trigonal GaB2N2As in P3m1, no. 156 was studied in PBEsol, where its a-axis lattice constant equals 3.076 Å, its cell length c equals 7.572 Å, its crystal density equals 5.198 g/cm³, its average nearest-neighbor distance equals 1.774 Å, its minimum first-shell coordination distance d_min of B equals 1.548 Å and its longest B bond length in the first coordination shell equals 2.050 Å.
Within r²SCAN, orthorhombic YGe3 in Cmcm, no. 63 (-2% biaxial strain in the (001) plane) is found to have an a-axis lattice constant of 3.944 Å, a b of 20.68 Å, a cell length c of 3.949 Å, a crystal density of 6.328 g/cm³, an average nearest-neighbor distance of 2.593 Å and a minimum first-shell coordination distance d_min of Ge of 2.452 Å.
Within PBE, tetragonal CuZn2ScSe4 in I-42m, no. 121 (-3% biaxial strain in the (001) plane) is found to have an a-axis lattice constant of 5.550 Å, a cell length c of 12.24 Å, a crystal density of 4.890 g/cm³, an average nearest-neighbor distance of 2.466 Å, a minimum first-shell coordination distance d_min of Zn of 2.469 Å and a longest Zn bond length in the first coordination shell of 2.469 Å.
Within PBE+U, monoclinic Sr3V2IrO9 in C2/c, no. 15 is found to have an a-axis lattice constant of 5.592 Å, a b of 9.740 Å, a cell length c of 13.91 Å and a lattice parameter β (conventional cell) of 91.70 °.
monoclinic RbMnMo2O8 in C2/m, no. 12 was studied in PBE+U, where its a-axis lattice constant equals 9.967 Å, its b equals 5.764 Å, its cell length c equals 7.850 Å and its lattice parameter β (conventional cell) equals 92.20 °.
Within rVV10, trigonal Al2NCl in P3m1, no. 156 (at 4 GPa) is found to have an a-axis lattice constant of 3.132 Å, a cell length c of 31.20 Å, a crystal density of 2.592 g/cm³, an average nearest-neighbor distance of 2.164 Å, a minimum first-shell coordination distance d_min of Cl of 2.506 Å and a longest Cl bond length in the first coordination shell of 2.537 Å.
Within PBE+D3(BJ), Nb2Se3Te in P3m1 (-1% biaxial strain in the (0001) plane) is found to have an a-axis lattice constant of 3.437 Å, a cell length c of 12.52 Å, a crystal density of 7.133 g/cm³, an average nearest-neighbor distance of 2.619 Å, a minimum first-shell coordination distance d_min of Nb of 2.575 Å and a longest Nb bond length in the first coordination shell of 2.783 Å.
Cd2SnSiO6 in R3 was studied in PBEsol, where its a-axis lattice constant equals 5.228 Å, its cell length c equals 14.80 Å, its crystal density equals 6.648 g/cm³, its average nearest-neighbor distance equals 1.922 Å, its minimum first-shell coordination distance d_min of O equals 1.802 Å and its longest O bond length in the first coordination shell equals 2.190 Å.